With harmonic transition-state theory on RPBE//rev-vdW-DF2, we obtain for the reaction Ru(C2H4)* → Ru* + C2H4* on Ru(0001) a 200 °C forward rate constant, log10(k/s⁻¹) of 7.1, a 300 °C forward rate constant, log10(k/s⁻¹) of 8.1, a 400 °C forward rate constant, log10(k/s⁻¹) of 8.9 and a log10 of the backward rate constant in site⁻¹ s⁻¹ at 300 °C and unit coverages of 8.4.
With harmonic transition-state theory on optB88-vdW//rev-vdW-DF2, we obtain for Mo(CH3C(O)CHC(CH2)O)(acac)* → Mo(acac)* + CH3C(O)CHC(CH2)O* on the Mo(321) surface (acac: acetylacetonate) (remark: the same calculation in rev-vdW-DF2 missed its lab check on barriers; the barrier may be too low, as DFT didn't follow the whole path) a 200 °C forward rate constant, log10(k/s⁻¹) of -4.0, a 300 °C forward rate constant, log10(k/s⁻¹) of -0.9, a 400 °C forward rate constant, log10(k/s⁻¹) of 1.3 and a log10 of the backward rate constant in site⁻¹ s⁻¹ at 300 °C and unit coverages of -6.3.